Calculated properties

α-AlF3(01-12) at its fivefold site, reaction Al* + 3 F* + 2 Htfac(g) → Al vacancy + AlF(tfac)2(g) + 2 HF(g) (tfac = trifluoroacetylacetonate) at a top Al atom (originally bonded to 5 F), 1.92 nm² cell by r2SCAN+rVV10 (remark: this method missed its lab check on which materials etch) -> ΔE<sub>overall</sub> per atom removed 4.63 eV
ZnF2(110) with one added ZnF2 unit, reaction Zn* + 2 F* + 2 HBr(g) → ZnBr2(g) + 2 HF(g) at the added Zn atom (originally bonded to 5 F), 1.65 nm² cell by RPBE//r2SCAN+rVV10 (remark: r2SCAN+rVV10 missed its lab check on which materials etch) -> ΔE<sub>overall</sub> per atom removed -0.83 eV
five-coordinate site of GaF<sub>3</sub>(01-12), reaction Ga* + 3 F* + 2 C2H6(g) → Ga vacancy + GaF(C2H5)2(g) + 2 HF(g) at a top Ga atom (originally bonded to 5 F), in-plane supercell area: 2.01 nm2 by rev-vdW-DF2//r2SCAN+rVV10 (remark: r2SCAN+rVV10 missed its lab check on which materials etch) -> ΔE<sub>overall</sub> per atom removed 5.32 eV